Calculated properties

Calculations on monoclinic CoPSb in #14 with PET-OMat-S+D3(BJ) (machine-learned potential) yield a shear modulus (Hill average) of 82.08 GPa, a Young's modulus (Hill average) of 205.8 GPa, a highest zone-centre vibration of the computed cell of 439.4 cm⁻¹, a Poisson's ratio (Hill average) of 0.254, a longitudinal speed of sound in a polycrystal of 5.814 km/s and a transverse speed of sound in a polycrystal of 3.340 km/s.

With optB86b-vdW, we obtain for cubic NiRuY2 in #225 (remark: doubtful: it includes the strain energy of another functional's geometry) a formation energy of -0.39 eV per atom.

With v2-sregTM, we obtain for tetragonal GeHf4Si(100) in #97 (6.5 Å film) a theoretical band gap of 0.00 eV.

Calculations on tetragonal IrPtSi2Sr2 in #115 with optPBE-vdW (remark: doubtful: it includes the strain energy of another functional's geometry) yield an energy of mixing from SrIrSi and SrPtSi in the P4/nmm structure of -0.457 meV/atom.